{"compound": "Na₂₀Ag₄PbGe₇Se₂₈", "space_group": "P1", "method": "HSEsol", "calculated band gap with SOC [eV]": 1.72, "density [g/cc]": 4.15, "energy relative to competing phases [meV atom⁻¹]": 11}
{"compound": "La₁₈InSn₄VO₃₆", "space_group": "P3", "method": "hybrid DFT (HSE06)", "calculated band gap with SOC [eV]": 1.35}
{"compound": "PbCd15Ge16N32", "space_group": "P1", "method": "r2SCANh", "calculated band gap with SOC [eV]": 1.25, "density [g/cc]": 6.92, "energy relative to competing phases [meV atom⁻¹]": 27}
{"compound": "Bi₁₆Ge₂Si₁₀O₄₇(O₂)", "space_group": "P1", "method": "hybrid DFT (HSE06)", "calculated band gap with SOC [eV]": 4.54, "density [g/cc]": 6.63, "energy relative to competing phases [meV atom⁻¹]": 25}
{"compound": "TlAu₁₈Al₁₇S₃₆", "space_group": "P-3m1", "method": "B3LYP", "calculated band gap with SOC [eV]": 2.50, "density [g/cc]": 5.97, "energy relative to competing phases [meV atom⁻¹]": 62}
{"compound": "Hf₇AsO₁₆", "space_group": "P1", "method": "hybrid DFT (HSE06)", "calculated band gap with SOC [eV]": 4.13}
{"compound": "Mg15CdO16", "space_group": "P4/mmm", "method": "hybrid DFT (HSE06)", "calculated band gap with SOC [eV]": 3.53, "density [g/cc]": 3.96, "energy relative to competing phases [meV atom⁻¹]": 36}
{"compound": "Ca₇Pb₂Ge₇F₄₈", "space_group": "P1", "method": "hybrid DFT (HSE06)", "calculated band gap with SOC [eV]": 4.89}
{"compound": "Na2BaCuGaSi3", "space_group": "Pmn21", "system": "temperature: 300, carriers: electrons, doping: 19", "method": "r2SCAN's bands with HSE06's correction to the gap (with spin-orbit coupling)", "calculated band gap with SOC [eV]": 0.76}
{"compound": "Mg8TiMo15O32", "space_group": "C2/m", "method": "r2SCAN+U", "calculated band gap with SOC [eV]": 2.03}
{"compound": "Mg₁₁ZnSe₁₂", "space_group": "P3m1", "method": "hybrid DFT (HSE06)", "calculated band gap with SOC [eV]": 2.80}
{"compound": "Ca₁₅PoS₁₄", "space_group": "Immm", "method": "hybrid DFT (HSE06)", "calculated band gap with SOC [eV]": 1.76}
{"compound": "Zn₁₅Hf₁₆RuO₄₈", "space_group": "P1", "method": "hybrid DFT (HSE06)", "calculated band gap with SOC [eV]": 3.31, "density [g/cc]": 8.37, "energy relative to competing phases [meV atom⁻¹]": 83}
{"compound": "Mg₁₅SnAs₈N₂₄", "space_group": "P1", "method": "r2SCANh", "calculated band gap with SOC [eV]": 2.28, "density [g/cc]": 4.05, "energy relative to competing phases [meV atom⁻¹]": 67}
{"compound": "Mg7HgCd16Zn8O32", "space_group": "C2/m", "method": "r2SCANh", "calculated band gap with SOC [eV]": 1.35, "density [g/cc]": 7.33, "energy relative to competing phases [meV atom⁻¹]": 92}
{"compound": "Ba₈NiTa₁₆O₂₄(PO₃)(PO₄)₁₅", "space_group": "R3", "method": "hybrid DFT (HSE06)", "calculated band gap with SOC [eV]": 2.00}
{"compound": "Ag₈NbP₇N₁₆", "space_group": "C2", "method": "hybrid DFT (HSE06)", "calculated band gap with SOC [eV]": 3.14, "density [g/cc]": 6.31, "energy relative to competing phases [meV atom⁻¹]": 169}
{"compound": "Li₈Ge₂TeSe₇", "space_group": "Pmn2₁", "method": "hybrid DFT (HSE06)", "calculated band gap with SOC [eV]": 2.58}
{"compound": "KBa4LaIn4O12", "space_group": "Cmmm", "method": "hybrid DFT (HSE06)", "calculated band gap with SOC [eV]": 2.25, "density [g/cc]": 6.27, "energy relative to competing phases [meV atom⁻¹]": 45}
{"compound": "LiSr₈In₁₄SbSe₁₆S₁₆", "space_group": "Pm", "method": "HSEsol", "calculated band gap with SOC [eV]": 1.75, "density [g/cc]": 4.67, "energy relative to competing phases [meV atom⁻¹]": 34}
{"compound": "Nb8B8O31S", "space_group": "Cm", "method": "r2SCANh", "calculated band gap with SOC [eV]": 2.95, "density [g/cc]": 5.20, "energy relative to competing phases [meV atom⁻¹]": 68}
{"compound": "Ba24In15SbP32", "space_group": "P1", "method": "HSEsol", "calculated band gap with SOC [eV]": 1.44, "energy relative to competing phases [meV atom⁻¹]": 19}
{"compound": "Li₁₁AuZr₄Nb₄Te₈O₄₈", "space_group": "P1", "method": "r2SCANh", "calculated band gap with SOC [eV]": 2.09, "density [g/cc]": 5.50, "energy relative to competing phases [meV atom⁻¹]": 36}
{"compound": "Be₇Si₇B₂As₁₆", "space_group": "P-4", "method": "hybrid DFT (HSE06)", "calculated band gap with SOC [eV]": 1.39, "density [g/cc]": 4.24, "energy relative to competing phases [meV atom⁻¹]": 42}